Computed values

## amorphous gallium zinc oxide with an atomic Ga:Zn ratio of 1:1, Ga atom (bonded to 4 O; to 5 O without the defect; 2.02 Å from the defect) at an O vacancy (charge +2; the missing O was bonded to 2 Ga and 2 Zn; nearest metals Ga at 1.8 Å, Ga at 2.0 Å, Zn at 2.1 Å, Zn at 2.6 Å and Zn at 3.4 Å)
r2SCAN meta-GGA results
remark: such values missed their lab check; a learned potential made the glass
quadrupole coupling C_Q of ⁷¹Ga: -13.1 MHz
field-gradient asymmetry η: 0.26

## InSb:Se (F-43m, N_Se = 9.0×10²⁰ cm⁻³, 6.25% of Sb sites), neutral dopant repeated periodically, cell clamped at the dopant-free r2SCAN+rVV10 lattice, SO coupling ignored
TASK on r2SCAN geometries results
remark: not checked against measurements
shift of the valence band edge on doping (aligned at the host's cores): -0.141 eV
spectral weight kept by the valence band edge: 94 %
share of the valence band edge on Se: 2.0 %
shift of the conduction band edge on doping (aligned at the host's cores): -0.294 eV
spectral weight kept by the conduction band edge: 93 %
share of the conduction band edge on Se: 2.8 %

## InMe3 adsorbed on AlN(0001), with OH on three in four of the top Al atoms and H2O on the rest, undissociated, 1.00 molecules/nm²
r2SCAN+rVV10 results
remark: the slab has an unscreened polarization field; the surface is metastable, as it has a lower form; a bond of the surface opens
shortest bond from adsorbate In to surface O: 2.36 Å
largest change in In-C bond length on adsorption: 0.024 Å

## beta-gallia, O_i–Zr_Ga center, net charge 0, electron spin 1/2, host Ga site with 6 bonds to O averaging 2.00 Å, symmetry close to C1
HSE06 hybrid DFT results
remark: this charge is never the stable one
net spin on all the Ga atoms: -0.02 electrons
net spin on all the O atoms: 1.03 electrons
net spin on all the Zr atoms: -0.01 electrons

## W2C (P-31m), F migration by the interstitial mechanism, in the fastest direction, within the (001) plane
r2SCAN+rVV10 + harmonic transition-state theory on rescaled r2SCAN geometries and vibrations results
remark: not checked against measurements; most of the impurity would be trapped at vacancies, so a measured diffusivity would be lower; reaching this path from the most stable site may cost more
log10 of the diffusivity in m²/s (100 °C): -24.8
log10 of the diffusivity in m²/s (400 °C): -16.7
log10 of the diffusivity in m²/s (800 °C): -13.0
activation energy of diffusion (Arrhenius slope at 400 °C): 1.35 eV
log10 of the diffusion prefactor D0 in m²/s (400 °C): -6.6

## single Pb atom on freestanding monolayer 1H-MoTe2 with an O_Te substitutional defect in the upper face
HSE06+rVV10 on r2SCAN+rVV10 geometries results
remark: the same calculation in r2SCAN+rVV10 missed its lab check; the saddle is unconfirmed
energy relative to the free atom (at the transition state for passing through): 1.36 eV
energy relative to an adatom on the pristine sheet (at the transition state for passing through): 2.55 eV

## amorphous indium gallium zinc oxide with an atomic ratio of In:Ga:Zn = 1:3:6, random O atom, defect-free
LAK with a full core hole on r2SCAN geometries results
remark: such values missed their lab check; a learned potential made the glass
onset of the O K-edge absorption (where the cross-section reaches 0.25 Mb, with 1 eV broadening, calibrated to ZnO's measured peak, mean over the 6 sites where it's bonded to 1 In and 3 Zn): 531.85 eV
onset of the O K-edge absorption (where the cross-section reaches 0.25 Mb, with 1 eV broadening, calibrated to ZnO's measured peak, mean over the 3 sites where it's bonded to 4 Zn): 532.12 eV
centroid of the O K-edge absorption (over 528 to 548 eV, with 1 eV broadening, calibrated to ZnO's measured peak, mean over 64 sites): 538.54 eV
centroid of the O K-edge absorption (over 528 to 548 eV, with 1 eV broadening, calibrated to ZnO's measured peak, lowest of 64 sites): 538.06 eV
centroid of the O K-edge absorption (over 528 to 548 eV, with 1 eV broadening, calibrated to ZnO's measured peak, highest of 64 sites): 539.11 eV
scatter (1σ) of the centroid of the O K-edge absorption (over 64 sites): 0.20 eV

## α-quartz silicon(IV) oxide, Cu_i–C_O center, overall spin moment 0 μB when the defect charge is +3, 1 μB when it is +2, metastable arrangement when it is +2
HISS results
remark: the same atoms are lower as another defect; the pair isn't bound at some charges; an unsure charge correction; this method missed its lab check
transition level above valence band (+3/+2): 1.85 eV
transition level below conduction band (+3/+2): 7.13 eV

## Ge vacancy near the GeO2/Ge(001) interface, 7.9 Å into the Ge from interface 1, Ge coordination 4
HISS results
remark: one site in one model; not converged with the cell's size; the same calculation in HSE06 missed its lab check
transition level above valence band of Ge (0/-1): 0.22 eV
transition level above valence band of Ge (-1/-2): 0.47 eV
transition level above valence band of Ge (-2/-3): 0.86 eV

## α-aluminium oxide (R-3c), Ge_Al–C_Al center, charge +1, spin 1/2, about C3 symmetry, nucleus: C with 3 O at 1.39 Å, part of the defect and with the most spin
PBEsol on HSE06 geometries results
isotropic ¹³C hyperfine coupling a: 328 MHz
axial ¹³C hyperfine coupling b (A∥ = a + 2b): 73.6 MHz
net spin on the atom (in its Voronoi cell): 0.626 electrons

## 2H-molybdenum(IV) telluride (P6_3/mmc), point defect Pd_i
r2SCAN+rVV10 results
distance from the Pd atom to its nearest neighbour, Te (charge 0): 2.51 Å

## amorphous indium zinc oxide with an atomic In:Zn ratio of 1:5, O atom (bonded to 4 Zn; 3.38 Å from the defect) at an O vacancy (charge 0; the missing O was bonded to 4 Zn; nearest metals Zn at 1.7 Å, Zn at 1.8 Å, Zn at 1.9 Å, Zn at 2.1 Å and Zn at 3.2 Å)
LAK on r2SCAN geometries results
remark: such values missed their lab check; a learned potential made the glass; it may ionize in a larger cell; the sign means little, as η is near 1
quadrupole coupling C_Q of ¹⁷O: 3.61 MHz

## reaction NH3* + F* → NH2* + HF* on Ni/Si-terminated NiSi(010) (axes b < a < c)
RPBE//rev-vdW-DF2 results
activation barrier from the separately adsorbed reactants: 1.45 eV

## hcp Ru (20-21)[1-210] symmetric tilt grain boundary containing Sn, most compressed Ru substitutional site, solute coverage 1/0.72 nm⁻²
r2SCAN meta-GGA results
remark: this method missed its lab check
segregation energy from a substitutional site in bulk Ru (negative if bound): 0.03 eV

## gas-phase pre-insertion complex of MoBr4 and SiH2 leading to Mo(SiH2Br)Br3, triplet state
ωB97M-V//ωB97X-D3(BJ) results
remark: not checked against measurements
enthalpy at 298 K relative to the separated reactants: -102.3 kJ/mol

## thermal atomic layer deposition of Co on Co(0001) using cyclopentadienylcobalt dicarbonyl followed by H2O, doses: 10 Pa for 2 s then 100 Pa for 10 s, with 5 s purges
a mean-field microkinetic model on optB88-vdW//rev-vdW-DF2 (worse than guessing on published processes) results
remark: this model missed its lab check; the model has no sink for the precursor's carbon, so any that stays limits growth; the window has gaps; near this end, the cycles swing, perhaps falsely, and their mean is taken
lowest temperature of the ALD window (scanned from 50 to 400 °C): 275 °C